r2SCAN+rVV10 predicts that the yttrium copper telluride Y5CuTe4 in I4/m has a Te 5p orbital occupancy per atom of 4.5 and a normalized first moment of the occupied Te 5p projected density of states about E_F of -4.11 eV.
r²SCAN predicts that Zr4N3 in C2/m has a Zr 4d orbital occupancy per atom of 2.6, a normalized first moment of the occupied Zr 4d projected density of states about E_F of -3.07 eV, a N 2p orbital occupancy per atom of 4.1 and a normalized first moment of the occupied N 2p projected density of states about E_F of -5.00 eV.
r2SCAN+rVV10 gives Rb4P2S6 in P21/c a Rb 4p orbital occupancy per atom of 6.0, a DOS-weighted average of E − E_VBM over occupied Rb 4p states of -10.06 eV, a P 3p orbital occupancy per atom of 2.9, a S 3p orbital occupancy per atom of 4.8 and a DOS-weighted average of E − E_VBM over occupied S 3p states of -1.66 eV.
r²SCAN gives Ti3Te2Se2 in C2/m a Se 4p orbital occupancy per atom of 4.6 and a normalized first moment of the occupied Se 4p projected density of states about E_F of -4.03 eV.
r2SCAN+rVV10 gives C14H10BrNO2 in Cc a N 2p orbital occupancy per atom of 3.7, a DOS-weighted average of E − E_VBM over occupied N 2p states of -5.30 eV, a Br 4p orbital occupancy per atom of 5.0 and a DOS-weighted average of E − E_VBM over occupied Br 4p states of -2.55 eV.
r²SCAN predicts that CmSF in P4/nmm has a number of electrons in occupied 6d states per curium atom of 1.5, a mean energy of filled Cm 6d states referenced to the top of the valence band of -4.13 eV, a number of electrons in occupied 5f states per curium atom of 7.1, a mean energy of filled Cm 5f states referenced to the top of the valence band of -2.24 eV, a S 3p orbital occupancy per atom of 4.6 and a DOS-weighted average of E − E_VBM over occupied S 3p states of -1.79 eV.
r2SCAN+rVV10 gives C12H13N3O6 in P21 a C 2p orbital occupancy per atom of 2.7, a DOS-weighted average of E − E_VBM over occupied C 2p states of -5.05 eV, a H 1s orbital occupancy per atom of 0.6, a DOS-weighted average of E − E_VBM over occupied H 1s states of -5.70 eV, an O 2p orbital occupancy per atom of 4.6 and a DOS-weighted average of E − E_VBM over occupied O 2p states of -3.62 eV.
r²SCAN gives intermetallic CaYGa2 in Fm-3m an Y 4d orbital occupancy per atom of 2.1, a normalized first moment of the occupied Y 4d projected density of states about E_F of -2.32 eV, a Ga 4s orbital occupancy per atom of 1.4, a normalized first moment of the occupied Ga 4s projected density of states about E_F of -6.23 eV, a Ga 4p orbital occupancy per atom of 2.5 and a normalized first moment of the occupied Ga 4p projected density of states about E_F of -1.84 eV.
r²SCAN gives intermetallic ZrTi5 in C2/c a Zr 4d orbital occupancy per atom of 3.5, a normalized first moment of the occupied Zr 4d projected density of states about E_F of -1.53 eV, a Ti 3d orbital occupancy per atom of 2.9 and a normalized first moment of the occupied Ti 3d projected density of states about E_F of -1.26 eV.
r²SCAN predicts that intermetallic Y2NiGa3 in P3m1 has an Y 4d orbital occupancy per atom of 2.1, a normalized first moment of the occupied Y 4d projected density of states about E_F of -2.26 eV, a Ni 3d orbital occupancy per atom of 8.8, a normalized first moment of the occupied Ni 3d projected density of states about E_F of -1.63 eV, a Ga 4s orbital occupancy per atom of 1.1 and a normalized first moment of the occupied Ga 4s projected density of states about E_F of -6.75 eV.
r²SCAN gives the strontium rhodium neptunium oxide SrRhNpO6 in P-31c a Rh 4d orbital occupancy per atom of 7.1, a DOS-weighted average of E − E_VBM over occupied Rh 4d states of -2.75 eV, a Np 6d orbital occupancy per atom of 1.7, a DOS-weighted average of E − E_VBM over occupied Np 6d states of -4.72 eV, a Np 5f orbital occupancy per atom of 3.5 and a DOS-weighted average of E − E_VBM over occupied Np 5f states of -2.72 eV.
r²SCAN gives the scandium zirconium ruthenium telluride Sc3Zr3RuTe2 in P-62m a Sc 3d orbital occupancy per atom of 1.9, a normalized first moment of the occupied Sc 3d projected density of states about E_F of -1.53 eV, a Zr 4d orbital occupancy per atom of 3.1, a normalized first moment of the occupied Zr 4d projected density of states about E_F of -1.70 eV, a Ru 4d orbital occupancy per atom of 7.3 and a normalized first moment of the occupied Ru 4d projected density of states about E_F of -2.65 eV.
r2SCAN+rVV10 gives CuC2S2O6F6 in P-1 a Cu 3d orbital occupancy per atom of 9.2, a DOS-weighted average of E − E_VBM over occupied Cu 3d states of -2.08 eV, a C 2p orbital occupancy per atom of 1.4, a DOS-weighted average of E − E_VBM over occupied C 2p states of -8.61 eV, a S 3p orbital occupancy per atom of 1.4 and a DOS-weighted average of E − E_VBM over occupied S 3p states of -6.94 eV.
r2SCAN+rVV10 predicts that the cesium radium bromide Cs6RaBr8 in R-3 has a Cs 5p orbital occupancy per atom of 6.0, a DOS-weighted average of E − E_VBM over occupied Cs 5p states of -6.59 eV, a Br 4p orbital occupancy per atom of 5.8 and a DOS-weighted average of E − E_VBM over occupied Br 4p states of -0.67 eV.
r2SCAN+rVV10 predicts that C8H8F4I2N2 in P21/c has an I 5p orbital occupancy per atom of 4.9, a DOS-weighted average of E − E_VBM over occupied I 5p states of -0.81 eV, a F 2p orbital occupancy per atom of 5.2 and a DOS-weighted average of E − E_VBM over occupied F 2p states of -5.88 eV.
r2SCAN+rVV10 predicts that YPS4 in P-1 has an Y 4d orbital occupancy per atom of 1.7, a P 3p orbital occupancy per atom of 2.8, a S 3p orbital occupancy per atom of 4.6 and a DOS-weighted average of E − E_VBM over occupied S 3p states of -2.22 eV.
r²SCAN predicts that BaSrYBiO6 in F-43m has a Bi 6p orbital occupancy per atom of 1.1, a DOS-weighted average of E − E_VBM over occupied Bi 6p states of -3.66 eV, an O 2p orbital occupancy per atom of 5.1 and a DOS-weighted average of E − E_VBM over occupied O 2p states of -1.51 eV.
r²SCAN gives the titanium nitride Ti6N in P-31m a Ti 3d orbital occupancy per atom of 2.8, a normalized first moment of the occupied Ti 3d projected density of states about E_F of -1.30 eV, a N 2p orbital occupancy per atom of 4.2 and a normalized first moment of the occupied N 2p projected density of states about E_F of -5.23 eV.
r²SCAN gives V7Mo3Cr2 in I4/mmm a V 3d orbital occupancy per atom of 3.9, a normalized first moment of the occupied V 3d projected density of states about E_F of -1.56 eV, a Mo 4d orbital occupancy per atom of 5.5, a normalized first moment of the occupied Mo 4d projected density of states about E_F of -2.17 eV, a Cr 3d orbital occupancy per atom of 5.1 and a normalized first moment of the occupied Cr 3d projected density of states about E_F of -1.64 eV.
r²SCAN predicts that Na3Tl(TeO3)2 in P-3 has a Te 5p orbital occupancy per atom of 2.1, a DOS-weighted average of E − E_VBM over occupied Te 5p states of -3.93 eV, an O 2p orbital occupancy per atom of 5.0 and a DOS-weighted average of E − E_VBM over occupied O 2p states of -2.02 eV.
r²SCAN predicts that Ni2B in C2/m has a Ni 3d orbital occupancy per atom of 8.8, a normalized first moment of the occupied Ni 3d projected density of states about E_F of -2.21 eV, a B 2p orbital occupancy per atom of 2.7 and a normalized first moment of the occupied B 2p projected density of states about E_F of -5.82 eV.
r2SCAN+rVV10 gives C6H16Cu2F4N2O6P2 in P21/c a N 2p orbital occupancy per atom of 3.9, a DOS-weighted average of E − E_VBM over occupied N 2p states of -7.10 eV, a H 1s orbital occupancy per atom of 0.6, a DOS-weighted average of E − E_VBM over occupied H 1s states of -5.67 eV, a Cu 3d orbital occupancy per atom of 9.2 and a DOS-weighted average of E − E_VBM over occupied Cu 3d states of -1.64 eV.
r2SCAN+U predicts that BiCo2BP2O10 in P21/m has a Bi 6s orbital occupancy per atom of 1.8, a DOS-weighted average of E − E_VBM over occupied Bi 6s states of -8.55 eV, a Bi 6p orbital occupancy per atom of 1.3, a DOS-weighted average of E − E_VBM over occupied Bi 6p states of -4.31 eV, a Co 3d orbital occupancy per atom of 7.2 and a DOS-weighted average of E − E_VBM over occupied Co 3d states of -2.34 eV.
r²SCAN gives intermetallic LaHfIn6 in P4/mmm an In 5s orbital occupancy per atom of 1.1, a normalized first moment of the occupied In 5s projected density of states about E_F of -5.53 eV, an In 5p orbital occupancy per atom of 1.9 and a normalized first moment of the occupied In 5p projected density of states about E_F of -3.29 eV.